Computed values

PET-MAD-S 1.6 (machine-learned potential) gives intermetallic NbCoMo4 [Cmm2] (+0.8% isotropic strain within the (001) plane) a lowest optical phonon at the zone centre (negative if imaginary) of 49.62 cm⁻¹. r2SCAN gives In3AlP2Sb2 [P3m1] a volume of 29 Å³ per atom. M08-HX predicts that the vanadium ruthenium phosphide VRuP [F-43m] has a calculated smallest direct gap of 4.345 eV. PBEsol gives Na2SiS3 [Cmc21] a calculated band gap of 3.0 eV. TPSS predicts that AgAl7 [P4/mmm] (remark: doubtful) has a density of states within about 0.2 eV of the Fermi level of 0.377 states/eV per atom. r2SCAN predicts that ordered WTaSi3.5Ge0.5 [I4mm] has a lowest optical phonon at the zone centre (negative if imaginary) of 140.9 cm⁻¹. N12-SX gives ordered Cs0.5Rb0.5AlS2 [C2] (uniaxially strained by -3% along [010], zero transverse strain) a calculated band gap of 4.7 eV. PBEsol gives the cesium iridium telluride CsIrTe2 [R-3m] (uniaxial [0001] strain of +2.25%) a volume of 30 Å³ per atom. OFR2 gives the beryllium cadmium selenide BeCdSe2 [Pmc21] a hole mass (harmonic mean over directions) of 0.410 m_e. PBEsol predicts that the calcium scandium oxide CaSc2O4 [P21/m] has an electron effective mass of 1.26 electron masses. PBEsol predicts that the lead cadmium telluride PbCd2Te3 [Imm2] (remark: without LO-TO splitting) has a highest zone-center phonon of 147 cm⁻¹. PBEsol predicts that ordered Mg0.5Zn0.5Hf0.5Ti0.5N2 [P2/m] has a formation energy of -1.2 eV per atom.